{"compound": "ferroelectric orthorhombic HfO₂", "system": "carbon–lanthanum defect pair (C_O–La_Hf), charge 0, spin 1/2, on the O site with 4 Hf at a mean 2.18 Å, about C1 symmetry, nucleus: O with 3 Hf at 2.01 to 2.22 Å, 2.81 Å from the atom with the most spin", "method": "PBEsol on HSE06 geometries", "remark": "the electron may be partly the host's own", "isotropic ¹⁷O hyperfine constant A_iso [MHz]": -6.31, "¹⁷O dipolar hyperfine coupling T (A∥ = a_iso + 2T) [MHz]": -4.27, "¹⁷O quadrupole coupling constant [MHz]": 1.57, "net unpaired spin inside the atomic Voronoi polyhedron [electrons]": 0.032}
{"compound": "alpha-Al₂O₃", "system": "substitutional tantalum impurity at the aluminum site (Ta_Al), charge 0, spin 1, about C3 symmetry, nucleus: O with 4 Al at 1.86 to 2.00 Å, 3.22 Å from the atom with the most spin, mean of 3 alike", "method": "r2SCAN on HSE06 geometries", "remark": "in a test radical the isotropic part was over 25% off the all-electron value", "isotropic ¹⁷O hyperfine constant A_iso [MHz]": -1.58, "¹⁷O dipolar hyperfine coupling T (A∥ = a_iso + 2T) [MHz]": -0.60}